Calculated properties

- SiO2 in the amorphous state, reaction Si-O + HF → Si-F + H-O of one molecule with one Si-O bond, 3 typical bonds, averaged: r2SCAN+rVV10 (remark: barely checked against measurements; a learned potential made the glass; probably about 0.2 eV too low, to judge by coupled cluster on molecules) energy of the activated complex relative to the free gas and the bare glass 0.87 eV, Ea (from the molecule's lowest state next to the bond) 1.31 eV